{"compound": "O on N's site with added H near the interface of pseudomorphic Al0.25Ga0.75N on GaN(0001)", "system": "3.4 Å into the Al0.25Ga0.75N from interface 1, the Ga face, (0001), of GaN against Al0.25Ga0.75N", "method": "HSE06", "remark": "one site in one model; not checked against measurements", "binding energy (positive if bound) relative to interstitial H 5.0 Å into the Al0.25Ga0.75N (Fermi level at the CBM of GaN) [eV]": 0.59}